{"formula": "Ag16Zn8Sn7VTe8S24", "sg": "Cm", "case": "(11-2) surface", "xc": "r2SCAN+rVV10", "surface energy [J/m²]": 0.60}
{"formula": "CrMo7", "sg": "No. 166", "case": "(12-32) surface", "xc": "DFT (r2SCAN)", "surface energy [J/m²]": 3.05}
{"formula": "YCuIn", "sg": "P-62m", "case": "(10-11) surface", "xc": "DFT (r2SCAN)", "surface energy [J/m²]": 1.31}
{"formula": "Fe3MnTa2", "sg": "No. 194", "case": "(10-13) surface", "xc": "DFT (r2SCAN)", "surface energy [J/m²]": 2.81}
{"formula": "Cu2BeSiTe4", "sg": "I-4", "case": "(102) surface", "xc": "r2SCAN+rVV10", "remark": "may be polar", "surface energy [J/m²]": 0.61}
{"formula": "Mg3Al4Mo(HPO4)4(PO4)4·8H2O", "sg": "No. 1", "case": "(0 1 0) surface", "xc": "DFT (r2SCAN)", "surface energy [J/m²]": 0.76}
{"formula": "Ni2Mn", "sg": "No. 123", "case": "(1 1 3) surface", "xc": "DFT (r2SCAN)", "surface energy [J/m²]": 2.17}
{"formula": "NaO4", "sg": "No. 10", "case": "(2 1 0) surface", "xc": "DFT (r2SCAN)", "remark": "perhaps lowered by a distortion", "surface energy [J/m²]": 0.29}
{"formula": "Ag16Cd7SnSi8S32", "sg": "Cm", "case": "(010) surface", "xc": "DFT (r2SCAN)", "remark": "perhaps lowered by a distortion", "surface energy [J/m²]": 0.44}
{"formula": "ZrTaOs", "sg": "Imma", "case": "(112) surface", "xc": "DFT (r2SCAN)", "surface energy [J/m²]": 2.76}
{"formula": "GaPt4Fe3", "sg": "No. 123", "case": "(1 0 0) surface", "xc": "DFT (r2SCAN)", "surface energy [J/m²]": 1.99}
{"formula": "Ni15TiSi24", "sg": "No. 156", "case": "(02-21) surface, treated as non-magnetic", "xc": "DFT (r2SCAN)", "surface energy [J/m²]": 1.62}